compound & symmetry & case & method & result \\
\hline
trigonal GaAg$_2$Mg$_6$ & P-3m1, no. 164 & - & r2SCAN & lattice parameter a 4.781 Å; c 8.838 Å \\
NbRh & P4/mmm & Na substituting for Nb, 1 in 16 & r2SCAN & lattice parameter a 2.867 Å; c 3.807 Å; average distance from the dopant site to its 12 nearest neighbors 2.839 Å; relative change in mean atomic volume 0.091 % \\
monoclinic Ti$_6$C$_3$N$_2$ & C2/m, no. 12 & - & r2SCAN & lattice parameter a 5.276 Å; b 9.107 Å; c 5.238 Å; ρ$_{calc}$ 4.921 g/cc; mean distance to the closest neighbouring atom 2.058 Å; lattice parameter β (conventional cell) 109.6 degrees \\
hP12-WB$_2$ & P6$_3$/mmc, no. 194 & tantalum dopant on a tungsten site (TaW), 1 of 16 replaced & r2SCAN & lattice parameter a 3.013 Å; c 13.99 Å; average distance from the dopant site to its 10 nearest neighbors 2.357 Å; relative change in mean atomic volume 0.342 % \\